Computed values

## (10-10)-oriented BaCa6 surface [R-3], slab thickness = 9.5 Å
DFT-r2SCAN results
work function: 2.71 eV

## Sn2Te3 [Pnma], ultrathin sheet, number of layers: 2
rev-vdW-DF2 results
work function: 4.99 eV

## (110)-oriented MgNbCo2 surface [Fm-3m], slab thickness = 6.3 Å
r2SCAN+rVV10 results
work function: 4.44 eV

## (10-10)-oriented Y3Rh2NiIn3 surface [P-62m], slab thickness = 19.3 Å
DFT-HSE06 results
work function: 3.24 eV

## (110)-oriented PuIn surface [P4/mmm], slab thickness = 11.0 Å
DFT-PBEsol results
work function: 3.71 eV

## PdIn [C2/m], (100) surface, 6.6 Å film
DFT-PBEsol results
work function: 4.29 eV

## (101)-oriented TaCo4Al5 surface [P4/mmm], slab thickness = 8.3 Å
DFT-HSE06 results
work function: 3.88 eV

## Hf2In4Ga [P4/mbm], (100) surface, 10.0 Å film
DFT-PBEsol results
work function: 3.90 eV